Computed values

Crystal  System  Theory  Remark  net Bader charge of the hafnium atom in the ground state [e]  Final-state partial charge on Hf from Bader analysis, including the charge of the core hole [e]  Range of initial-state Hf 4f7/2 core-level shifts among like atoms (max − min) [eV]
hydroxylated monoclinic HfO2(-111), with 2.3 terminal OH and 2.3 bridging OH per nm²  surface Hf atom (bonded to 6 O, and to Cl of the adsorbate; 1.9 Å below the adsorbate-free surface's top heavy atom; one of 2 alike) beside intact adsorbed BCl3, coverage 0.76 per nm²  r2SCAN on r2SCAN+rVV10 geometries  a bond of the surface opens  2.63  2.76  0.09